First-principles data

Calculations on BeZnHg4TeSe5 [Cm] with HSE06 hybrid DFT (remark: doubtful: it includes the strain energy of another functional's geometry) yield an E_mix (ref. Be2Hg4TeSe5 and Zn2Hg4TeSe5, both Cm) of 8.326 meV/atom.